Simulation summary

1. YPS in Pnma, (101) surface, ending in Y over Y and S, from the bulk band edges: hybrid DFT (HSE06) E$_{vac}$ − E$_{VBM}$ 4.28 eV
2. zirconium vanadium oxide ZrVO$_4$ in P2/c, (010) slab, top layer 2 O, then Zr, from the bulk band edges: hybrid DFT (HSE06) E$_{vac}$ − E$_{VBM}$ 7.52 eV
3. magnesium mercury zinc sulfide Mg$_2$HgZnS$_4$ in I-42m, (110) slab, top layer HgZnS$_2$, then S, from the bulk band edges: DFT (r2SCAN) E$_{vac}$ − E$_{VBM}$ 6.70 eV
4. C$_{14}$H$_{20}$CuN$_4$O$_{12}$Zn in P-1, (100) slab, top layer O, then H and HO, from the bulk band edges: hybrid DFT (HSE06) E$_{vac}$ − E$_{VBM}$ 6.29 eV
5. wurtzite MgTe in P63mc, (21-30) surface, ending in MgTe over MgTe, from the bulk band edges: hybrid DFT (HSE06) E$_{vac}$ − E$_{VBM}$ 6.37 eV
6. magnesium dinitrate (Mg(NO$_3$)$_2$) in Pa-3, (111) slab, top layer 3 O, then N$_3$O$_3$, from the bulk band edges: DFT (r2SCAN) E$_{vac}$ − E$_{VBM}$ 8.43 eV
7. MgZn2BeO4 in I-42m, (101) surface, ending in half a plane of Be over O, from the bulk band edges: DFT (r2SCAN) E$_{vac}$ − E$_{VBM}$ 6.54 eV
8. In$_2$TeSe$_4$ in I4/m, (110) slab, top layer half a plane of Te, then Se, from the bulk band edges: r2SCAN+rVV10 E$_{vac}$ − E$_{VBM}$ 5.68 eV
9. magnesium cadmium selenide MgCd$_3$Se$_4$ in P-43m, (210) slab, top layer half a plane of Cd, then half a plane of Se, Mg (out of MgCd) and 2 Se, from the bulk band edges: r2SCAN+rVV10 E$_{vac}$ − E$_{VBM}$ 5.85 eV
10. 6H-Ba$_3$YRu$_2$O$_9$, (0001) slab, top layer half a plane of Y, then 3 O, from the bulk band edges: DFT (r2SCAN) E$_{vac}$ − E$_{VBM}$ 2.19 eV
11. indium oxide fluoride (InOF) in Fddd, (001) slab, top layer half a plane of F, then O, from the bulk band edges: DFT (r2SCAN) E$_{vac}$ − E$_{VBM}$ 8.56 eV
12. strontium hafnium oxide Sr$_6$HfO$_8$ in Fm-3m, (100) slab, top layer Sr$_2$HfO$_4$, then O, from the bulk band edges: DFT (r2SCAN) E$_{vac}$ − E$_{VBM}$ 4.59 eV